[ωB97M-V//r2SCAN+rVV10] HCHO adsorbed on amorphous HfO2 with 6.7 OH per nm², coverage 0.84 per nm², reacted: CH3O2 (with OH from the surface, on Hf) (remark: not checked against measurements; one small patch, and a learned potential made the glass; other products may be lower): reactive adsorption energy from the gas (negative if exothermic) = -1.03 eV
[r2SCAN + spin-orbit coupling + Boltzmann transport with a constant mean free path] tetragonal PdPb₂ in I4/mcm, r2SCAN lattice parameters and atomic positions (remark: not checked against measurements): transverse orbital magnetoresistance Δρ/ρ (averaged over three axes, with field times mean free path at 100 T nm) = 2.4 %, transverse orbital magnetoresistance Δρ/ρ (averaged over three axes, with field times mean free path at 1000 T nm) = 66 %, longitudinal orbital magnetoresistance Δρ/ρ (averaged over three axes, with field times mean free path at 100 T nm) = 1.2 %, longitudinal orbital magnetoresistance Δρ/ρ (averaged over three axes, with field times mean free path at 1000 T nm) = 22 %
[B2GP-PLYP-D3(BJ)//ωB97X-D3(BJ)] reaction Zr(O)H₂(g) → Zr(O)H(g) + H(g) (remark: not checked against measurements): bond dissociation energy at 0 K = 2.88 eV
[r2SCAN-D4//ωB97X-D3(BJ)] the gas-phase dissociative ionization e⁻ + HiPr-fmd → (CH3)2CHNCHNH + iPr⁺ + 2 e⁻, parent molecule: N,N'-diisopropylformamidine: thermochemical threshold energy at 0 K = 10.47 eV
[PBE0-D3(BJ)] gas-phase reaction Pd(CO)2 → Pd(CO) + CO (remark: not checked against measurements): bond dissociation enthalpy at 298 K = 145.9 kJ/mol, reaction entropy at 298 K and 1 bar = 132 J/(mol K)
[optB88-vdW//r2SCAN+rVV10] a-SiO₂ (4.1 Si-CH₃/nm²), reaction SiMe3(NMe2) → SiMe3* + NMe2* (opening one of the surface's Si-O bonds; SiMe3(NMe2) = (dimethylamino)trimethylsilane), in-plane cell area 1.45 nm² (remark: not checked against measurements; may include the release of crowding strain; one patch of a glass that a learned potential made; the slab may have a lower form): reaction energy (from the separated reactants to the adsorbed products) = 0.62 eV
[r2SCAN] InGaZnO₄ (amorphous, low density, 5.53 g/cm³), Ga atom (bonded to 4 O; 3.57 Å from the defect) at an O vacancy (charge +2; the missing O was bonded to 2 In and 1 Zn; nearest metals Zn at 2.8 Å, In at 2.9 Å, Zn at 3.2 Å, In at 3.3 Å and Ga at 3.6 Å) (remark: such values missed their lab check; a learned potential made the glass): quadrupole coupling C_Q of ⁷¹Ga = -9.0 MHz, field-gradient asymmetry η = 0.41
[ωB97M-V//ωB97X-D3(BJ)] gas-phase dissociative ionization e⁻ + BMe2(PH3) → BMe(PH3) + CH3⁺ + 2 e⁻ (remark: not checked against measurements; a ground state's spin is unsure): thermochemical threshold energy at 0 K = 13.72 eV